Simulation summary

1. HfO2 (polar orthorhombic Pca2₁) doped with Lu on 6.25% of the cation sublattice and charge-balanced by vacancies on 1.56% of O sites, (001) film, biaxial strain ε = -2%, one quasi-random cation arrangement in a Hf30Lu2O63 cell: r2SCAN+rVV10 ⟨Z*⟩ of Lu 3.86 e, ⟨Z*⟩ of Hf 5.18 e, ⟨Z*⟩ of O -2.59 e